Calculated properties

According to r2SCAN, Ni<sub>14</sub>MnMo (P4/mmm) has a ΔH<sub>f</sub> of -0.02 eV/atom. At the r²SCAN+U level, Zn3Fe2(SeO3)6 (P21/c) shows an elastic constant C<sub>44</sub> of 32.5 GPa, an elastic constant C<sub>55</sub> of 25.4 GPa, an elastic constant C<sub>66</sub> of 29.1 GPa, an elastic constant C<sub>15</sub> of -4.7 GPa, an elastic constant C<sub>25</sub> of 8.3 GPa and an elastic constant C<sub>35</sub> of -6.7 GPa. At the r2SCAN level, Y4Ga2O9 (P21/c) shows a ΔE<sub>hull</sub> of 29 meV atom⁻¹, an E<sub>coh</sub> of 6.46 eV/atom and a crystallographic density D<sub>x</sub> of 5.05 g/cm^3. According to r2SCAN, Zn<sub>2</sub>Au<sub>7</sub>Ag<sub>3</sub> (P2/m) has a plasma energy ħω_p of 6.39 eV, a Fermi-surface rms average of v<sub>F</sub> of 10.0 ×10⁵ m/s, a bulk resistivity × electron mean free path of 12.8 ×10⁻¹⁶ Ω m², a min. plasma freq. of 4.74 eV, a largest principal value of ω<sub>p</sub> of 7.23 eV and an electrical resistivity times electron mean free path (ρ·λ) for transport along the best axis of 10.1 ×10⁻¹⁶ Ω m². At the r2SCAN level, the 193Ir Mössbauer resonance in Al<sub>4</sub>IrRhY<sub>2</sub> (Amm2) shows an isomer shift (IS) at the Ir site relative to Ir metal of 1.21 mm/s. According to r²SCAN+rVV10, BiSb<sub>3</sub>Te<sub>6</sub> (Cm) has an elastic constant C<sub>11</sub> of 33.6 GPa, an elastic constant C<sub>12</sub> of 16.2 GPa, an elastic constant C<sub>13</sub> of 20.7 GPa, an elastic constant C<sub>22</sub> of 75.1 GPa, an elastic constant C<sub>23</sub> of 21.6 GPa and an elastic constant C<sub>33</sub> of 68.6 GPa. According to r²SCAN+U, VPbNaF<sub>6</sub> (P-31c) has an effective density of states in the valence band at room temperature of 2.1e+20 cm⁻³, a splitting between the top valence band and the next same-spin band of 0.02 eV and a separation of the valence-band edges of the two spin channels of 2.11 eV. At the r²SCAN+rVV10 shifted to the HSE06 gap level, Fr2Tl3Cl5 (C2/m) shows a refractive index n (λ → ∞) of 1.86, an electronic dielectric constant of 3.48, a refractive index at 589 nm of 1.92, a static electronic birefringence of 0.047, a Δn at 589 nm of 0.053 and an Abbe coefficient of 22.